First-principles data

According to PBE+D3(BJ), monoclinic ordered SnS1.5Se0.5 (Cm, no. 8) ((100) biaxial strain, ε = +2.4%) has a hole conductivity effective mass (directional harmonic mean) of 0.648 m_0, an E_strained − E_unstrained of 10.78 meV atom⁻¹ and an average in-plane stress (tensile positive) of 2.995 GPa.

At the DFT (PBEsol) level, alpha-NaOH (remark: doubtful) shows a hole conductivity effective mass (directional harmonic mean) of 1.306 m_0.

According to SCAN, tetragonal ordered AlAs0.25Sb0.75 (I-42m, no. 121) ((001) biaxial strain, ε = -1.2%) has a hole conductivity effective mass (directional harmonic mean) of 0.205 m_0, an E_strained − E_unstrained of 2.440 meV atom⁻¹ and an average in-plane stress (tensile positive) of -1.177 GPa.

According to DFT-LDA, W4Se3Te5 (P3m1) has a hole conductivity effective mass (directional harmonic mean) of 1.010 m_0.

At the WC level, tetragonal O2 Zr1 (P42/nmc, no. 137) (remark: doubtful) shows a hole conductivity effective mass (directional harmonic mean) of 1.495 m_0.

According to DFT (PBE), tetragonal Al1 La2 O6 Sc1 (P4/mmm, no. 123) (remark: doubtful) has a hole conductivity effective mass (directional harmonic mean) of 1.040 m_0.

At the mBJ level, rhombohedral ordered Mg0.4Zn0.6O (R3m, no. 160) shows a hole conductivity effective mass (directional harmonic mean) of 1.419 m_0.

According to PBE+D3, AgHgAsS3 (Cc) (+1% biaxial strain in the (001) plane) has a hole conductivity effective mass (directional harmonic mean) of 1.220 m_0.